crystal, symmetry, functional, volume [Å³/atom]
V3NiSb5, C2/m, r2SCAN+rVV10, 20.0
ZrSi₂N₄, "P6₁22, hexagonal", DFT-r2SCAN, 11.4